DFT results

| formula | system | theory | remark | saddle-point energy with respect to the gaseous reactant [eV] |
|---|---|---|---|---|
| elementary step MoOCl$_{4}$* → MoOCl$_{3}$* + Cl* on H-covered Mo(321) with 10.8 preadsorbed H atoms per nm² | surface cell area 1.11 nm² | optB88-vdW//rev-vdW-DF2 | the same calculation in rev-vdW-DF2 missed its lab check on clean surfaces' barriers; any barrier to entering the layer is left out | -4.97 |
| HCOOH(ads) → HCOO(ads) + H(ads) on acetylacetonate-covered Ru(0001) (2.5 ligands/nm²) | 1.59 nm² cell, acac: acetylacetonate | RPBE//rev-vdW-DF2 | any barrier to entering the layer is left out; the top lies below the separated reactants or products | 0.44 |